Simulation summary

crystal; space group; system; theory; remark; result
cubic aluminium; Fm-3m, no. 225; random distribution of S on the Al sublattice, 2.9 defects per 100 lattice sites, static lattice, directionally averaged; LDA + Kubo-Greenwood on PBEsol geometries; many defects may have changed form on relaxing; "residual resistivity ρ_0 10.7 uOhm cm; residual resistivity per unit defect concentration 3.7 μΩ cm per % of sites"
rutile tin(IV) oxide; P4₂/mnm, no. 136; Ca atom occupying a Sn lattice site, net spin moment: 1 μB for charge -1, 0 μB for charge -2; r2SCAN; such barriers missed their lab check, and real ones can be far lower; "classical barrier for electron capture at charge state -1 (configuration-coordinate diagram) 0.50 eV; electron capture barrier from Marcus theory (initial charge state -1) 0.64 eV; Marcus activation energy for hole capture by the defect in charge state -2 0.02 eV"
cubic diindium trioxide; -; Ti atom occupying an In lattice site complexed with a vacant In site, at In sites with 6 O neighbors (average 2.18 Å) and 6 O neighbors (average 2.19 Å), spin moment 1 μB in the -1 charge state and 0 μB in the -2 charge state, with the -1 charge state in a metastable structure; r2SCAN; "one charge is never the lowest (negative U); this method missed its lab check"; "E(-/2-) - E_VBM 0.82 eV; E_CBM - E(-/2-) 0.85 eV"
hexagonal IrAl₃; P6₃/mmc, no. 194; isolated [2-1-10] wire in vacuum, 1.35 nm in diameter,, longitudinal transport at 300 K, one 40-atom Al₃₀Ir₁₀ unit per period, from projections onto atom-centered spheres; r2SCAN; -; fraction of the ballistic conductance carried by undercoordinated atoms 68.0 %